DFT results

B on C's site in 4H-SiC (space group P63mc) (on the 2a site with 4 Si neighbours at a mean 1.89 Å) was studied in DFT-r2SCAN, where its boron Bader net charge at a total defect charge of 0 equals -2.67 e and its boron Bader net charge at a total defect charge of -1 equals -2.94 e.